Formula; Space group; System; Functional; Remark; ²⁷Al Fermi contact coupling A_iso [MHz]; b(²⁷Al) = (A_∥ − A_iso)/2 [MHz]
wurtzite AlN; P63mc; Hf on Al's site next to Y on Al's site, charge 0, spin 1/2, about C1 symmetry, nucleus: Al with 4 N at 1.87 to 1.89 Å, 3.18 Å from the atom with the most spin; DD-PBE0 on HSE06 geometries; the isotropic part lacks core polarization; 22.9; 0.97